Computed values

MoNi2Si3 [Pmc21], neutral vacant Ni site (next to 3 Mo, 2 Ni and 5 Si), 24-atom cell, chemical potentials of the pure elements
functional: OFR2
remark: doubtful: it includes the strain energy of another functional's geometry
E_f: 2.1 eV

Zr2AuZn [P4/mmm], neutral Zn vacancy, 32-atom cell, from the pure elements
functional: PET-OMat-S (machine-learned potential)
E_f: 1.9 eV

Ti2SnPtS8 [P3m1], neutral Sn-on-S antisite (site 5 of 8), 36-atom cell, from the pure elements
functional: MACE-MPA-0 (machine-learned potential)
remark: doubtful: it includes the strain energy of another functional's geometry
E_f: 1.0 eV

Fe15Si [Pm-3m], neutral vacant Fe site (site 1 of 4), Fe-rich environment, 32 atoms per supercell
functional: r2SCAN meta-GGA
E_f: 2.1 eV